Calculated properties

| Formula | Symmetry | System | Functional | Result |
|---|---|---|---|---|
| 4H-Ge(10-10) surface | P6$_{3}$/mmc | 3.5 Å film, hydrogen-capped | GGA-PBEsol | ionization potential 4.83 eV |
| TaW | Cmmm | $\mathrm{V_{Ta}}^{×}$ center, 32-atom cell | GGA-PBE | average displacement of first-nearest-neighbor atoms away from the defect site -0.079 Å; largest displacement magnitude among host-lattice atoms 0.101 Å |
| TaNbV4N6 | Amm2 | - | r²SCAN+rVV10 | density of states within about 0.4 eV of the Fermi energy 0.284 states/eV per atom |
| Ti$_{2}$Pt$_{2}$GeSi | R3m | $\mathrm{V_{Ti}}^{×}$ center (site 1 of 2), 24-atom cell | rev-vdW-DF2 | calculated largest spacing between adjacent energy levels near the Fermi level 0.516 eV; calculated occupied-unoccupied gap 0.000 eV |